Calculations on Ag₂HgO₂ [C2/c] (ISPIN = 1) with r2SCAN+rVV10 yield a bulk elastic modulus of 56 GPa.